Calculated properties

When PdCu3Au4 (P4/mmm) is calculated with DFT (r2SCAN), the average interband ε₂ between 800 and 2500 nm is 22.

When Ba2Ag3GaGe4 (P-4m2) is calculated with DFT (r2SCAN), the average interband ε₂ between 800 and 2500 nm is 26.

When Ca5Zn2Bi5 (C2/m) is calculated with r2SCAN+rVV10, the average interband ε₂ between 800 and 2500 nm is 16.

We ran DFT (r2SCAN) on Sc6PdSb2 (P-62m) and found that its average interband ε₂ between 800 and 2500 nm is 30.

We ran DFT (r2SCAN) on WRh4Pt4 (I4/mmm) and found that its average interband ε₂ between 800 and 2500 nm is 73.

We ran DFT (r2SCAN) on Ti3MoGa2C2 (P3m1) and found that its average interband ε₂ between 800 and 2500 nm is 32.

We ran r2SCAN+rVV10 on Sb16S3 (R-3m) and found that its average interband ε₂ between 800 and 2500 nm is 38.

When HfAlSi (Cmcm) is calculated with DFT (r2SCAN), the average interband ε₂ between 800 and 2500 nm is 21.

When TaAuAl (I4mm) is calculated with DFT (r2SCAN), the average interband ε₂ between 800 and 2500 nm is 29.

When ScZrAs2 (I41/amd) is calculated with DFT (r2SCAN), the average interband ε₂ between 800 and 2500 nm is 13.

We ran DFT (r2SCAN) on CaScNi2P2 (P-3m1) and found that its average interband ε₂ between 800 and 2500 nm is 26.

We ran DFT (r2SCAN) on CaScPd6 (P4/mmm) and found that its average interband ε₂ between 800 and 2500 nm is 15.

When RhIr5B4 (C2/m) is calculated with DFT (r2SCAN), the average interband ε₂ between 800 and 2500 nm is 34.

We ran DFT (r2SCAN) on La4RhPd3 (Pmm2) and found that its average interband ε₂ between 800 and 2500 nm is 20.

When Pd5Se (C2/m) is calculated with DFT (r2SCAN), the average interband ε₂ between 800 and 2500 nm is 46.

When Hf2TiCu4Si4 (Immm) is calculated with DFT (r2SCAN), the average interband ε₂ between 800 and 2500 nm is 23.